DFT results

When Cs2SnPbSe6 (P1, #1) is calculated with DFT (LDA) (remark: doubtful: it includes the strain energy of another functional's geometry), the mixing energy relative to CsSnSe3 and CsPbSe3 in the P-1 structure is 12.45 meV per atom.